Calculations on gaseous SeCl(NCO) (name: chloro(isocyanato)selenium) with PBE0-D3(BJ)//ωB97X-D3(BJ) (remark: not checked against measurements) yield a vertical IP of 9.05 eV, an adiabatic ionisation energy of 8.89 eV, an electron affinity (vertical) of 0.82 eV, an adiabatic EA of 2.36 eV and an E(neutral) − E(anion) at the anion's equilibrium geometry of 3.67 eV.
With DFT-HSE06, we obtain for an O vacancy with added N near the interface of amorphous Al2O3 on amorphous In3GaZn2O8 (2.6 Å into the amorphous In3GaZn2O8 from interface 1) (remark: one site in one model) a M_tot (spin) for charge state +1 of 0.00 μ_B, a d(N–O), shortest bond of the N atom, q = +1 of 1.486 Å and an IAO partial charge on N (charge state +1) of -0.69 e.
Calculations on cubic Li₂PtSb (lithium platinum antimonide) in F4̄3m with RPBE yield an a-axis lattice constant of 6.416 Å.
With r2SCAN + Landauer transport, we obtain for the Σ11 (332)[1-10] symmetric tilt grain boundary in bcc Ta (remark: this method missed its lab check; may not be converged) a resistance-area product of 0.740 fΩ m², an average probability of electron reflection of 56.0 % and a specific Landauer conductance (per unit area) of 0.7560 ×10¹⁵ S/m².
Calculations on solid Ru(C5H4I)(C5H5) (C5H4I has SMILES Ic1cc[cH-]c1) (molecular crystal, space group Pc, 4 formula units per primitive cell, hypothetical packing copied from the Fe analogue) with rev-vdW-DF2 yield a density of 2.517 g/cc and a lattice parameter along the unique axis of 9.943 Å.
With HSE06 (relaxed in HSE06), we obtain for N_O in amorphous In-Ga-Zn-O (In:Ga:Zn = 3:1:2) (O site, original bond lengths 1.95 Å (Ga) and 2.08, 2.19, 2.27 Å (In)) (remark: a learned potential made the glass; not checked against measurements, and a related check on crystals missed; the RPA puts such levels lower in energy; one site in one model) a trap depth E_c − E_t (1+/1-) of 0.62 eV.
Calculations on the reaction O-H* + Ru(tmm)(CO)3 → O-Ru(CO)3(tmm·H)* (Ru(tmm)(CO)3 = tricarbonyl(trimethylenemethane)ruthenium) on amorphous SiO₂ dried to 1.4 free OH per nm², with strained Si atoms exposed (1.45 nm² slab cell, gas phase at 10 Pa) with transition-state theory on HSE06-D3(BJ)//r2SCAN+rVV10 (remark: r2SCAN+rVV10 missed its lab check on sticking probabilities; a lower path may exist; one patch of a glass that a learned potential made; the product can fall back, so it assumes a further step that takes 1 s; the saddle covers only part of the step; the saddle may be that of another motion; the slab has a lower form) yield a log₁₀ of the net reaction rate per surface site (s⁻¹) at 150 °C, side reactions ignored of -5.0, a log₁₀ of the net reaction rate per surface site (s⁻¹) at 250 °C, side reactions ignored of -6.7, a log₁₀ of the net reaction rate per surface site (s⁻¹) at 350 °C, side reactions ignored of -7.8 and a log₁₀ of the net reaction rate per surface site (s⁻¹) at 450 °C, side reactions ignored of -8.6.
With DFT-PBEsol, we obtain for wurtzite ZnO with 33.3% Ca on the cation sublattice (zero external stress, random alloy modelled by one Zn₃₂Ca₁₆O₄₈ SQS, no domain walls) (remark: not checked against measurements) a piezoelectric tensor component e33 of 1.82 C m⁻², a piezoelectric tensor component e31 of -0.62 C m⁻², a piezoelectric tensor component e15 of -0.40 C m⁻² and a piezoelectric stress constant e31,f of a clamped thin film of -2.09 C m⁻².